optB88-vdW gives Ti$_{8}$Fe$_{2}$ZnCd (I4/mmm) (uniaxial strain ∥ [001]: +1.5%, transverse dimensions constant) a density of states within about 0.4 eV of the Fermi level of 0.826 states/eV per atom.
r2SCAN predicts that Ba$_{4}$Zn$_{3}$AgGe$_{4}$ (I$\bar{4}$2m) has a density of states within about 0.4 eV of the Fermi level of 0.337 states/eV per atom.
r2SCAN gives SrNiAgSi2 (F222) a density of states within about 0.4 eV of the Fermi level of 0.529 states/eV per atom and a highest zone-centre vibration of the computed cell of 330.4 cm⁻¹.
r2SCAN gives NbPd2Al (P4/mmm) a density of states within about 0.4 eV of the Fermi level of 0.574 states/eV per atom.